Computed values

a free-standing (001) film of 3 cation layers cut from brookite (Pbca) TiO2, indexed on a 9.2 × 5.4 × 5.1 Å cell, bare by HSE06 on r²SCAN+rVV10 geometries (remark: not checked against measurements; it may have no barrier to the lower form; these methods wrongly put other TiO2 phases below rutile; only metastable) -> energy relative to the bulk rutile (P42/mnm) phase 575.5 meV per cation
Al2O3(0001) (α phase, bare surface), reaction Al* + CH3COOH(g) → Al(CH3COO)* + H* (on O) at a top Al atom (originally bonded to 3 O), lateral cell area of 1.37 nm² by rev-vdW-DF2//r²SCAN+rVV10 (remark: not checked against measurements) -> reaction energy of the ligand's uptake -2.18 eV
amorphous Al2O3 on amorphous InGaZn4O7, Zn atom (bonded to 3 O at 1.86 to 1.92 Å; 1.8 Å from the defect's centre; at the interface) at an O vacancy with added 2 H (charge +4; 0.3 Å into the amorphous InGaZn4O7 from the interface) in a stack by r²SCAN ΔSCF on HSE06 geometries (remark: atoms' shifts narrowly missed their lab check; one small model of the interface; includes a wider rearrangement of the stack; atoms move off their sites; the passivant doesn't stay bonded at the defect) -> core-level Zn 2p binding-energy shift (relative to the mean line inside the amorphous InGaZn4O7 without the defect) 1.82 eV
interstitial H defect in the near-interface region of a SiO2/4H-SiC(1-100) stack, 2.9 Å into the 4H-SiC from interface 1, bonded to 1 C + 1 Si at charge +1, bonded to 3 Si at charge -1 by r2SCAN meta-GGA (remark: one site in one model; a metastable level in HSE06; its depth differs with its charge; the same calculation in HSE06 missed its lab check) -> transition level above valence band of 4H-SiC (0/-1) 1.05 eV
gas-phase reaction SiCl3OC(CH3)(CHC(CH3)(O)) → CH3C(O)CHCCH2 + SiCl3OH by transition-state theory on ωB97M-V//PBE0-D3(BJ) with Lindemann falloff (remark: this method missed its lab check on main-group rates) -> log10 of the rate constant in s⁻¹ (300 °C, in 100 Pa of N2) -13.3
LuCu2Si2 (space group I4/mmm) by r2SCAN meta-GGA -> lattice constant a 3.886 Å, lattice constant c 9.941 Å [lab value: a = 3.907, c = 9.995 Å (ThCr2Si2 type, powder, 300 K, X-ray diffraction)]
amorphous In-Ga-Zn oxide (In:Ga:Zn = 1:1:2), In atom (bonded to 5 O; 3.68 Å from the defect) at interstitial H (charge -1; as H on metal; nearest metals Zn at 1.7 Å, In at 1.9 Å, Zn at 3.2 Å, Ga at 3.3 Å and Ga at 3.3 Å) by LAK on r²SCAN geometries (remark: such values missed their lab check, which had only other elements; a learned potential made the glass; usually not the lowest form at this charge) -> quadrupole coupling C_Q of ¹¹⁵In -88 MHz
isolated Mo adatom on Ir(111) under 1.5% biaxial tensile strain by transition-state theory on RPBE with r²SCAN+rVV10's prefactor (remark: not checked against measurements) -> rate per path of hopping in the easiest direction (25 °C) 490 s⁻¹, rate per path of hopping in the easiest direction (100 °C) 47000 s⁻¹, rate per path of hopping in the easiest direction (250 °C) 8.6e+06 s⁻¹, rate per path of hopping in the easiest direction (400 °C) 1.5e+08 s⁻¹
gas-phase dissociative ionization e⁻ + EtCOOH → CH3CHC(O)OH + H⁺ + 2 e⁻, parent molecule: propionic acid by ωB97M-V//ωB97X-D3(BJ) -> thermochemical threshold energy at 0 K 17.38 eV
gas-phase dissociative ionization e⁻ + SiCl2(NEt2) → SiCl(NEt2)⁺ + Cl + 2 e⁻ by PBE0-D3(BJ)//ωB97X-D3(BJ) (remark: not checked against measurements) -> thermochemical threshold energy at 0 K 11.00 eV
transition state for gas-phase ligand exchange between IrF6 and BH3 to give IrHF5 and BH2F, quartet path, step 2 of 2 by ωB97X-D3(BJ) -> magnitude of the imaginary frequency 710 cm-1, F-B distance (additional bond between the two reactants) 1.60 Å, F-B Mayer bond order (additional bond between the two reactants) 0.57, total Hirshfeld charge on the first reactant's atoms -0.05 e, net spin population on the first reactant's atoms 2.28
clean Ru(0001) surface, reaction Ru(chd)(CO)3 → Ru(chd)(CO)2* + CO* (Ru(chd)(CO)3 = tricarbonyl(1,3-cyclohexadiene)ruthenium) at a full inhibitor layer of acetic acid (bound by AcOH → C2H3O2* + ½ H2; 7.6 per nm²), less one molecule per cell,, 1.57 nm² slab cell, gas phase at 10 Pa by transition-state theory on r²SCAN+rVV10 (remark: not checked against measurements; from a constrained structure, not a true saddle; the final products' energy is unknown; the inhibitors move aside, over an unknown barrier; with estimated vibrations) -> log10 of the net rate per site in s⁻¹, ignoring competing reactions (150 °C) -30.8, log10 of the net rate per site in s⁻¹, ignoring competing reactions (250 °C) -25.7, log10 of the net rate per site in s⁻¹, ignoring competing reactions (350 °C) -22.2
an O vacancy holding two H in amorphous In-Ga-Zn oxide (In:Ga:Zn = 3:2:1), mean over sites by HSE06 hybrid DFT (remark: a learned potential made the glass; not checked against measurements; in r2SCAN it would probably ionise first at some sites) -> lowest single-hop barrier (charge 0, H moves among the metals) 0.73 eV, lowest single-hop barrier (charge 0, from two H on metals to one H on metal and a hydroxyl) 1.32 eV
LiAl (space group Fd-3m), Al on Li's site by PBEsol + defect scattering theory (remark: not checked against measurements) -> residual resistivity in the dilute limit 10.9 μΩ cm per at.%
2H-WSe2, B_Se by r²SCAN+rVV10 with HSE06 band edges (remark: such peaks were too low in GaN) -> emission peak if radiative (electron capture at charge 0) 1.10 eV
ZnInGaO4 (space group R3m), Pt_Zn by DD-RSH-CAM -> distance from the Pt atom to its nearest neighbour, O (charge +4) 1.79 Å, displacement of the Pt atom from the lattice site (charge +4) 0.19 Å, distance from the Pt atom to its nearest neighbour, O (charge +3) 1.88 Å, displacement of the Pt atom from the lattice site (charge +3) 0.21 Å, distance from the Pt atom to its nearest neighbour, O (charge +2) 1.98 Å, displacement of the Pt atom from the lattice site (charge +2) 0.19 Å
amorphous mixed oxide of indium, gallium and zinc in the atomic proportions 2:1:1, O atom (bonded to 1 In, 1 Ga and 2 Zn; 2.84 Å from the defect) at interstitial H (charge -1; as H on metal; nearest metals Zn at 1.6 Å, In at 2.1 Å, Ga at 2.7 Å, Zn at 2.8 Å and In at 3.2 Å) by r2SCAN meta-GGA (remark: not checked against measurements; a learned potential made the glass; usually not the lowest form at this charge; without the cell's charged background, about 0.2 eV higher per unit of positive charge; with the core hole its sign may differ) -> initial-state O 1s binding-energy shift (relative to its element's mean in the defect-free film) 0.08 eV, initial-state O 1s binding-energy shift (relative to the same atom without the defect) -0.06 eV
Si-N hydrolysis step in acidic wet etching of SiCN (modeled by the Si(NH2)3-NHSi(CH3)3 cluster) with aqueous H3O⁺, with 3 extra explicit water molecules and 1 M etchant, via an associative route by ωB97M-V/SMD//B3LYP-D4 (remark: this method missed its lab check; the vibrations don't confirm a saddle) -> electronic energy of the sixth transition state relative to the separated reactants (Si-N breaks) -110.4 kJ/mol
reaction Si2Cl6* → 2 SiCl3* on Si-terminated C49-TiSi2(021) (axes a < c < b) by rev-vdW-DF2 (remark: not checked against measurements) -> reaction energy (each species adsorbed separately) -1.22 eV
gaseous WO(OH)2⁺, doublet, cation of: dihydroxooxotungsten by ωB97X-D3(BJ) -> zero-point energy 0.800 eV, lowest harmonic wavenumber 103 cm-1, highest harmonic wavenumber 3838 cm-1
the aqueous reaction SiF(SiH3)3 + H2O → HF + Si(OH)(SiH3)3, undissociated molecules at 1 mol/L in pure water, no explicit solvent by DLPNO-CCSD(T)/CBS//B3LYP-D4 plus ωB97M-V/SMD solvation (remark: checked against only a few measurements; the continuum hydrates HF too weakly) -> Gibbs energy of reaction at 25 °C 30.8 kJ/mol
the reaction CH2C(O)CHCO* → CHC(O)CHCO* + H* on Co(0001) by optB88-vdW//rev-vdW-DF2 (remark: the same calculation in rev-vdW-DF2 missed its lab check) -> activation barrier from the adsorbed reactant 0.87 eV
Al substituting for Co at the coincidence interface of Si-terminated CoSi2(111) with Ta-terminated WC-type TaN(0001), one solute atom per 0.86 nm², with TaN strained -2.2% and -2.2% to fit a 7:12 surface-cell match at 10.9° rotation by RPBE (remark: the same calculation in r2SCAN missed its lab check; an idealized interface, with no sites tried inside the TaN; the conductor would break within itself first) -> Rice-Wang change in the work of separation per solute atom (negative if embrittling) (solute on the CoSi2 fracture surface) -0.46 eV
gas-phase reaction AlHMe2 + HF → AlHMeF + CH4 by PBE0-D3(BJ) -> reaction enthalpy at 298 K -184.3 kJ/mol, reaction entropy at 298 K and 1 bar -7 J/(mol K)